compound; space group; functional; remark; result
ScMn₆Sn₄Ge₂; P6/mmm, #191; r²SCAN; -; "Fermi-level DOS projected onto Sc 3d orbitals (per eV per Sc atom) 1.07; Fermi-level DOS projected onto Mn 3d orbitals (per eV per Mn atom) 0.68; Fermi-level DOS projected onto Sn 5s orbitals (per eV per Sn atom) 0.037; Fermi-level DOS projected onto Sn 5p orbitals (per eV per Sn atom) 0.26; Fermi-level DOS projected onto Ge 4s orbitals (per eV per Ge atom) 0.026; Fermi-level DOS projected onto Ge 4p orbitals (per eV per Ge atom) 0.17"
Hf₂TiPt₄Sb₄; I4̄2m, #121; r²SCAN; -; "modulus of elasticity in shear 53.5 GPa; tensile modulus 141 GPa; lateral contraction ratio ν 0.32; mass density 11.3 g/cm³; K 129 GPa; elastic anisotropy index Aᵁ 0.18"
Ba3YB24; P4/mmm; r²SCAN; metallic, and in good metals electrons carry most of the heat; "bulk/shear modulus ratio 1.27; longitudinal speed of sound 8.80 km s⁻¹; transverse wave speed cT 5.46 km s⁻¹; vm 6.01 km s⁻¹; Debye temperature (ΘD) 812 K; lower limit of lattice thermal conductivity 2.3 W m-1 K-1"
K2LiAlH6; R-3m; r²SCAN shifted to the HSE06 gap; -; "refractive index extrapolated to infinite wavelength 1.76; optical permittivity ε_opt 3.08; optical constant n at 589 nm 1.80; zero-frequency electronic birefringence Δn(0) 0.009; Δn at 589 nm 0.010; Abbe no. 27"
SrGdAgTe₂Se; Cmcm, #63; r²SCAN+rVV10; -; net magnetization 0.00 μ_B/atom
Ti₆VRh₅; Cmmm, #65; r²SCAN; -; "Vzz(V) 0.11 ×10²¹ V/m²; V quadrupolar asymmetry parameter ηQ 0.80; V quadrupolar coupling magnitude 0.137 MHz; max. NQR freq. (V) 0.027 MHz"
Y2Cu3Zn2; C2/m; r²SCAN; -; "lightness (L*) 80; a* value -1; color parameter b* 7; CIELAB chroma 7"
SrNi2F8; C2; r²SCAN+U shifted to the HSE06 gap; -; "refractive index extrapolated to infinite wavelength 1.69; optical permittivity ε_opt 2.86; optical constant n at 589 nm 1.76; zero-frequency electronic birefringence Δn(0) 0.148; Δn at 589 nm 0.154; Abbe no. 11"
BaAu₄In₂Al; R3̄m, #166; r²SCAN; -; "C_abs/V of a small sphere in water (400–700 nm) 13 μm²/μm³; C_abs/V of a small sphere in water (700–1350 nm) 3.5 μm²/μm³"
Sr₅Ge₂P₆; Pbam, #55; HSE; -; calculated VBM–CBM gap 0.65 eV
V₈Ga; I4/mmm, #139; r²SCAN; -; "occupation n_3d per V atom 4.0; band center ε_3d − EF of occupied V states -1.50 eV; occupation n_4s per Ga atom 1.2; band center ε_4s − EF of occupied Ga states -7.10 eV; occupation n_4p per Ga atom 2.7; band center ε_4p − EF of occupied Ga states -2.95 eV"
Pd₂InSb; P2₁/c, #14; r²SCAN; -; E_f -0.51 eV/atom
CoNi₆Al; P4/mmm, #123; r²SCAN; -; "logarithmic volume derivative of the magnetic moment 0.63; K 208 GPa"
Zr₂CrPd₉; P4/mmm, #123; r²SCAN; -; "first-neighbor distance r(Zr–Pd) 2.77 Å; first-neighbor distance r(Cr–Pd) 2.79 Å; first-neighbor distance r(Pd–Pd) 2.79 Å"
Er2Cu(SO4)2(TeO3)2; P-1; r²SCAN; "4f levels left out; 4f moments left out"; "hydrostatic pressure coefficient of the energy gap 35.8 meV/GPa; calculated dE_g/d ln V -2.17 eV; calculated aV (lowest direct gap) -2.07 eV; logarithmic volume derivative of the magnetic moment -0.09; K 60.7 GPa"
Ca2In; P63/mmc; r²SCAN; -; "average Bader charge of Ca 1.25 e; average Bader charge of In -2.50 e"
CuCr₄RhSe₈; F4̄3m, #216; r²SCAN; -; mass density 5.90 g/cm³
Heusler ScCu2Ga; Fm-3m; r²SCAN; -; "C_abs/V of a small sphere in water (400–700 nm) 17 μm²/μm³; C_abs/V of a small sphere in water (700–1350 nm) 6.4 μm²/μm³"
Y₂BiNpO₈; Cmmm, #65; r²SCAN; -; "electron density-of-states effective mass 3.5 m_0; effective DOS Nc (T = 300 K) 1.6e+20 cm⁻³; energy of the next same-spin conduction band above the lowest conduction band 1.16 eV; effective mass of a hole (m*h) 1.4 m_0; mh* (DOS) 3.4 m_0; effective density of states in the valence band at 300 K 1.5e+20 cm⁻³"
Zn₂MnF₆; R3, #146; r²SCAN+U; -; effective mass of electrons 0.50 m_0
Ba₂Sb₂Se₅; P2₁, #4; r²SCAN+rVV10; -; "electron density-of-states effective mass 1.6 m_0; effective DOS Nc (T = 300 K) 5.3e+19 cm⁻³; energy separation to the next conduction band 0.00 eV; effective mass of a hole (m*h) 1.7 m_0; mh* (DOS) 2.0 m_0; effective density of states in the valence band at 300 K 7.1e+19 cm⁻³"
YAl₂Ge₂; P3̄m1, #164; r²SCAN; -; "interband contribution to ε2 at 0.5 eV 8.9; interband contribution to ε2 at 0.75 eV 17; interband contribution to ε2 at 1 eV 22; interband contribution to ε2 at 1.25 eV 13; interband contribution to ε2 at 1.5 eV 12; interband contribution to ε2 at 2 eV 13"
Ca₂Pt₄SnSi₃; P4̄m2, #115; r²SCAN; -; "lightness (L*) 83; a* value -1; color parameter b* 12; CIELAB chroma 12"
Cr₃Ni₃Rh₂; Immm, #71; r²SCAN; metallic, and in good metals electrons carry most of the heat; "bulk/shear modulus ratio 1.72; longitudinal speed of sound 5.95 km s⁻¹; transverse wave speed cT 3.40 km s⁻¹; vm 3.78 km s⁻¹; Debye temperature (ΘD) 487 K; lower limit of lattice thermal conductivity 1.3 W m-1 K-1"
VFe₄Ga₃; Fmmm, #69; r²SCAN; -; ρ × λ (worst axis) 38.7 ×10⁻¹⁶ Ω m²
Ti2Ir5Ge; Pbam; r²SCAN; -; volume per atom 14.3 Å³ per atom
TiPS; Immm; r²SCAN; -; "R at λ = 450 nm 49 %; R at λ = 550 nm 45 %; R at λ = 633 nm 45 %; R at λ = 650 nm 45 %"
CdZnGa4S8; P-4; r²SCAN + spin-orbit coupling; -; "valence-band split-off energy 0.076 eV; spin splitting ΔEVB 7 meV; linear spin-splitting coefficient for holes 0.12 eV Å; spin-orbit-induced spin splitting in the conduction band 0.00 meV"
Ti₆Nb₂Mo; P3̄m1, #164; r²SCAN; -; density of electronic states at εF 1.27 per eV per atom
CsPBr₃; P1̄, #2; r²SCAN+rVV10; -; "hole effective mass at 8° from the normal to the ab plane 0.49 m_0; hole effective mass at 8° from the b axis 3.1 m_0; effective mass of holes at 3° to the a-axis 3.8 m_0"
K₃EuF₇; Cm, #8; r²SCAN; -; saturation magnetic polarisation Js 0.28 T
LiBi₄Nb₃O₁₄; C2/c, #15; r²SCAN; -; "first-neighbor distance r(Nb–O) 1.87 Å; first-neighbor distance r(Li–O) 1.98 Å; first-neighbor distance r(Bi–O) 2.19 Å"